First-principles data

According to PBE0-D3(BJ)//ωB97X-D3(BJ), gaseous SeMe(vinyl) (name: methyl(vinyl)selenium) (remark: not checked against measurements) has a vertical ionization energy of 8.07 eV and an adiabatic ionization energy of 7.93 eV.

At the GGA-PBEsol level, the TiC(100)-supported Cu_4 cluster (bare support) (lowest form found, unreacted with the surface) (remark: the same calculation in r2SCAN+rVV10 missed its lab check) shows a binding energy per atom against isolated adatoms (positive if bound) of 0.75 eV, an energy to detach one atom as an isolated adatom of 1.17 eV, an energy per atom relative to the bulk metal of 0.70 eV, a binding energy per atom against free atoms (positive if bound) of 3.38 eV and an energy to split into adsorbed clusters of 2 and 2 atoms of 1.56 eV.

At the GGA-PBEsol level, Pca2₁ ZrO₂ with 6.25% C on the cation sites (stress-free, one quasi-random Zr30C2O64 cell, uniform polarization reversal with oxygen crossing the cation planes, through Pbcm) (remark: not checked against measurements) shows a switching barrier of 197.8 meV per formula unit, an energy of the reversed state relative to the start, with the dopants left in place of 0.1 meV per formula unit and a spontaneous polarization (half the charge switched along c) of 71.0 μC/cm².

At the GGA-PBEsol level, wurtzite GaN doped with 8.33% La on the cation sites (stress-free, one quasi-random Ga44La4N48 cell, single domain) (remark: not checked against measurements) shows a piezoelectric constant e33 of 0.93 C/m², a piezoelectric constant e31 of -0.49 C/m², a piezoelectric constant e15 of -0.36 C/m² and a piezoelectric constant e31,f of a clamped film of -0.78 C/m².